Calculated properties

crystal & space group & system & functional & remark & E_form [eV] \\
\hline
Co2NiRb2S4 & Fmmm & neutral vacancy on the Co sublattice (VCo), 36-atom cell, chemical potentials of the pure elements & r2SCAN+rVV10 & - & 1.3 \\
Lu4SSe3 & Pm-3m & neutral vacancy on the Lu sublattice (VLu) (next to 2 S and 4 Se), 32-atom cell, chemical potentials of the pure elements & r2SCAN meta-GGA & - & -0.5 \\
InGaP2 & R3m & neutral P vacancy (site 7 of 8), 48-atom cell, from the pure elements & r2SCAN+rVV10 & doubtful: it includes the strain energy of another functional's geometry & 3.5 \\
hexagonal Laves phase Ir2Mg & - & neutral Mg-on-Ir antisite (MgIr) (6-fold site), 36-atom supercell, Ir-rich conditions & MACE-MPA-0 (machine-learned potential) & - & 0.5 \\